PtMgO$_{3}$ (No. 161) by MACE-MPA-0 (machine-learned potential) => volume 10.8 Å³/atom